a mean-field microkinetic model on optB88-vdW//rev-vdW-DF2 (worse than guessing on published processes) predicts that molybdenum thermal ALD on Mo(110), metal precursor MoO2I2, co-reactant 1,3-C6H8 (1,3-cyclohexadiene) (doses: 10 Pa for 2 s then 100 Pa for 10 s, with 5 s purges, chd: 1,3-cyclohexadiene) (remark: this model missed its lab check; saturation is unsure, as dense layers rebuild the surface; no growth of Mo; that may be false, as this functional puts deposition too far uphill; not yet steady) has a net per-cycle Mo growth at 200 °C of 0.013 atoms/nm².